DFT results

DFT-r2SCAN gives wurtzite GaN with Ca on 6.25% of the cation sites and compensating vacancies on 2.08% of the N sites (stress-free, one quasi-random Ga45Ca3N47 cell) (remark: not checked against measurements) a static dielectric constant perpendicular to c at fixed strain of 10.15 and a clamped static relative permittivity along the c axis of 11.37.
PBEsol on rescaled r2SCAN geometries predicts that a free-standing 0.57 nm diameter [010] nanowire of Ni2Si [Pnma] (9 atoms per repeat, as Ni6Si3) (remark: not checked against measurements) has an E − E_bulk per atom at 0 K of 1.182 eV per atom and an energy relative to bulk, normalised to the nominal surface area (T = 0 K) of 2.56 J/m².
ωB97M-V/SMD//B3LYP-D4 predicts that the intermediate in the aqueous oxidation of the Si-Si bond of Si(SiH3)F2-SiH3 (a cluster model of silicon) by Cl2 (3 further explicit waters, etchant at 1 mol/L, multistep oxidation; at this point: adduct) has a Si–Si(leaving group) Wiberg bond index of 0.92, an IAO-derived charge of the silicon center of 1.16 e, an IAO atomic charge on the departing Si atom of 0.31 e and a Wiberg bond index of the newly formed Si–O bond of 0.64.
transition-state theory on rev-vdW-DF2//r2SCAN+rVV10 predicts that MoCl5 adsorbed on a full inhibitor layer of 1-octanethiol (bound by OctSH + OH* → C8H17S* + H2O; 4.5 per nm²), less one molecule per cell, on a-Al2O3 with an OH site density of 7.2 sites/nm² (surface cell area 1.11 nm²) (remark: not checked against measurements; one patch of a glass that a learned potential made; the slab has a lower form; with estimated vibrations) has an Arrhenius desorption activation energy of the intact molecule at 400 °C of 1.02 eV, a log10 of the rate coefficient for molecular desorption in s⁻¹ at 250 °C of 9.6, a log10 of the rate coefficient for molecular desorption in s⁻¹ at 400 °C of 11.8 and a log10 of the rate coefficient for molecular desorption in s⁻¹ at 550 °C of 13.2.
a collision-limit estimate on ωB97M-V//PBE0-D3(BJ) predicts that the gas-phase reaction RuCpMe(CO)2 → RuMe(CO)2 + Cp (remark: not checked against measurements; unsure, as CCSD(T) disagrees) has a log10 of the upper-bound first-order rate constant (s⁻¹) in the high-pressure limit at 200 °C of -24.2, a log10 of the upper-bound first-order rate constant (s⁻¹) in the high-pressure limit at 300 °C of -16.3 and a log10 of the upper-bound first-order rate constant (s⁻¹) in the high-pressure limit at 400 °C of -10.7.
r2SCAN on r2SCAN+rVV10 geometries predicts that the reaction B-O + H2O → B-OH + H-O of one molecule with one B-O bond in B-doped silica glass with B/Si = 4/15 (simulated as Si30B8O72) (one typical site, d(B–O) = 1.37 Å, ∠B–O–Si = 130°, attacked B coordination 3 O, leaving O coordination 1 B + 1 Si) (remark: the same calculation in r2SCAN+rVV10 missed its lab check on reaction energies; the glass is a bond-switching model) has a reaction energy relative to the gas-phase molecule and the pristine glass (negative = exothermic) of -0.20 eV.
PBE0-D3(BJ)//ωB97X-D3(BJ) gives the gas-phase dissociation MgMe2 → MgMe + CH3 (remark: not checked against measurements) a bond dissociation energy D_0 of 2.56 eV.
r2SCAN+rVV10 predicts that Lu- and Ta-codoped o-Hf0.5Zr0.5O2 (Pca2₁), Lu at 6.25% and Ta at 6.25% of the cation sublattice (fully relaxed, one Hf14Zr14Lu2Ta2O64 special quasirandom structure (SQS), single-domain, x_1 along the long axis and x_3 along P, with P referenced to fluorite) (remark: not checked against measurements) has a second-order elastic constant C44 of 92 GPa, a second-order elastic constant C55 of 93 GPa and a second-order elastic constant C66 of 132 GPa.
r2SCAN + T-matrix and Boltzmann transport predicts that a lithium dopant on an aluminum site in 2H-aluminium nitride (-2 charge state, 1 × 10²⁰ defects per cm³, excluding scattering by free carriers, isotropic average) (remark: this method missed its lab check on dopants that give free carriers; the defect's scattering is probably a little low) has a lattice thermal conductivity reduction at 300 K of 35 % and an added lattice thermal resistivity Δ(1/κL) at 300 K of 1.6 m K/kW.
transition-state theory on HSE06-D3(BJ)//r2SCAN+rVV10 predicts that the etch step (*O)2SiF2 + HF(g) → (*O)SiF3 + *OH (HF breaking the Si-O back bond; once the site has reacted with 1 HF) on α-cristobalite SiO2(101) with 4.9 F per nm² (1.63 nm² cell) (remark: r2SCAN+rVV10 missed its lab check on barriers) has a log10 of the forward rate per vacant site (s⁻¹) from the gas at a reactant partial pressure of 1 Torr and 25 °C of -14.0, a log10 of the forward rate per vacant site (s⁻¹) from the gas at a reactant partial pressure of 1 Torr and 250 °C of -7.0, a log10 of the forward rate per vacant site (s⁻¹) from the gas at a reactant partial pressure of 1 Torr and 600 °C of -3.3 and a common logarithm of the rate coefficient in s⁻¹ for crossing the barrier from the adsorbed state at 25 °C of -6.9.
DFT-r2SCAN gives LiTaO3 [R3c] (LiNbO3-type structure, in shear on (0001) along [2-1-10], other stresses relaxed) (remark: on a k-mesh that may miss the band edges) a calculated band-gap energy under 14% shear deformation of 4.38 eV, a calculated band-gap energy under 15.8% shear deformation of 4.35 eV and a calculated band-gap energy under 17.5% shear deformation of 4.33 eV.
ωB97M-V//ωB97X-D3(BJ) gives the gas-phase bond fission of TaOI yielding TaI + O (remark: not checked against measurements; a ground state's spin is unsure) a bond dissociation energy D_0 of 8.24 eV.